[PBEsol] zinc blende beryllium monosulfide (F-43m), under biaxial strain of +2% in the (110) plane (remark: without LO-TO splitting): maximum zone-center phonon frequency (no LO-TO splitting) = 566 cm-1
[r2SCAN+D3(BJ)-ATM] chalcopyrite CuBS2, under biaxial strain of +2.25% in the (100) plane (remark: without LO-TO splitting): maximum zone-center phonon frequency (no LO-TO splitting) = 641 cm-1
[r2SCAN+rVV10] Sc3BiSe4Te2 (Cm) (remark: without LO-TO splitting): maximum zone-center phonon frequency (no LO-TO splitting) = 275 cm-1
[PBEsol] zinc gallium telluride (ZnGa2Te4) (P-42m) (remark: without LO-TO splitting): maximum zone-center phonon frequency (no LO-TO splitting) = 231 cm-1
[r2SCAN] CuNiGe3O8 (Cm), -2.25% biaxial strain in the (100) plane (remark: without LO-TO splitting): maximum zone-center phonon frequency (no LO-TO splitting) = 767 cm-1
[PBEsol] PbRuTeO6 (P312), under biaxial strain of -1% in the (0001) plane (remark: without LO-TO splitting): maximum zone-center phonon frequency (no LO-TO splitting) = 637 cm-1
[PET-OMAD-S+D3(BJ) (machine-learned potential)] GaAlTe2 (P-6m2) (remark: without LO-TO splitting): maximum zone-center phonon frequency (no LO-TO splitting) = 438 cm-1
[r2SCAN] Cu3TaS2Te2 (Cmm2) (remark: without LO-TO splitting): maximum zone-center phonon frequency (no LO-TO splitting) = 408 cm-1
[PET-OMat-S (machine-learned potential)] NbW (Fd-3m) (remark: without LO-TO splitting): maximum zone-center phonon frequency (no LO-TO splitting) = 243 cm-1
[PBEsol] In4AlN5 (Imm2), -1.2% uniaxial strain along [010] (remark: without LO-TO splitting): maximum zone-center phonon frequency (no LO-TO splitting) = 671 cm-1
[PBEsol] Cd3Zn3S5Se (P3m1) (remark: without LO-TO splitting): maximum zone-center phonon frequency (no LO-TO splitting) = 334 cm-1
[PET-OMat-S (machine-learned potential)] AlInGaBAs4 (Pm), external pressure of 1.5 GPa (remark: without LO-TO splitting): maximum zone-center phonon frequency (no LO-TO splitting) = 558 cm-1
[PET-OMAD-S (machine-learned potential)] MgMoN2 (P63/mmc) (remark: without LO-TO splitting): maximum zone-center phonon frequency (no LO-TO splitting) = 792 cm-1
[PBEsol] V4Mo (R-3m), external pressure of 12 GPa (remark: without LO-TO splitting): maximum zone-center phonon frequency (no LO-TO splitting) = 291 cm-1
[SevenNet-l3i5 (machine-learned potential)] PdNiGaAl (P4mm) (remark: doubtful: it relaxed to a cell whose proportions differ from the given one's by over 8%; without LO-TO splitting): maximum zone-center phonon frequency (no LO-TO splitting) = 281 cm-1
[SOGGA11] niobium(II) oxide (NbO) (Pm-3m), under biaxial strain of +3% in the (110) plane (remark: without LO-TO splitting): maximum zone-center phonon frequency (no LO-TO splitting) = 433 cm-1
[PET-OMAD-S (machine-learned potential)] Cu2SnTe3 (Imm2), under biaxial strain of +3% in the (010) plane, other dimensions fixed (remark: without LO-TO splitting): maximum zone-center phonon frequency (no LO-TO splitting) = 165 cm-1
[r2SCAN] ordered In1.5Al0.5NAs (C2) (remark: without LO-TO splitting): maximum zone-center phonon frequency (no LO-TO splitting) = 650 cm-1
[r2SCAN+rVV10] Sn2PtS3Se3 (Cm), at 2 GPa (remark: without LO-TO splitting): maximum zone-center phonon frequency (no LO-TO splitting) = 335 cm-1
[PET-MAD-S 1.6 (machine-learned potential)] Sr2Au4ZnAgAl4 (C2/m), external pressure of 0.5 GPa (remark: without LO-TO splitting): maximum zone-center phonon frequency (no LO-TO splitting) = 298 cm-1
[HSE06+D3] YHBr2 (P63/mmc), under biaxial strain of +1.2% in the (0001) plane (remark: without LO-TO splitting): maximum zone-center phonon frequency (no LO-TO splitting) = 1078 cm-1
[r2SCAN] CaZrPbO5 (P-1), uniaxially strained by +2.4% along [100] (remark: without LO-TO splitting): maximum zone-center phonon frequency (no LO-TO splitting) = 699 cm-1
[PET-OMat-S (machine-learned potential)] Mo2Cr3Fe (R-3m), at 12 GPa (remark: without LO-TO splitting): maximum zone-center phonon frequency (no LO-TO splitting) = 419 cm-1
[PBEsol] ordered In0.4Al0.6As0.4Sb0.6 (Imm2), same cell size and shape as In2Ga3As2Sb3 (remark: without LO-TO splitting): maximum zone-center phonon frequency (no LO-TO splitting) = 338 cm-1